First-principles data

transition-state theory on RPBE//r2SCAN+rVV10 run on H-covered Ge(110) with one adatom bound to each topmost Ge, etch step (*Ge)(*GeH)2Ge• + CHF3(g) → (*Ge)(*GeH)2GeF + CHF2(g) (the dangling bond taking F from CHF3), computational cell spanning 1.36 nm² in the surface plane (remark: r2SCAN+rVV10 missed its lab check on barriers; semilocal DFT tends to lower or remove radicals' barriers) finished: log10 of the rate of crossing the barrier in s⁻¹ (from the gas at 1 Torr, per free site, 25 °C) = -20.4, log10 of the rate of crossing the barrier in s⁻¹ (from the gas at 1 Torr, per free site, 250 °C) = -10.3, log10 of the rate of crossing the barrier in s⁻¹ (from the gas at 1 Torr, per free site, 600 °C) = -4.6
transition-state theory on ωB97M-V//r2SCAN+rVV10 with a CCSD(T) cluster correction run on otherwise H-covered diamond(001)-2×1, reaction H(g) + F* → HF(g) (abstraction by a radical) at a surface C atom, next to an H-covered C atom, in-plane cell area 1.01 nm² (remark: r2SCAN+rVV10 missed its lab check on barriers) finished: log10 of the rate of crossing the barrier in s⁻¹ (from the gas at 1 Torr, per free site, 700 °C) = -1.0, log10 of the rate of crossing the barrier in s⁻¹ (from the gas at 1 Torr, per free site, 900 °C) = 0.2, log10 of the rate of crossing the barrier in s⁻¹ (from the gas at 1 Torr, per free site, 1100 °C) = 1.0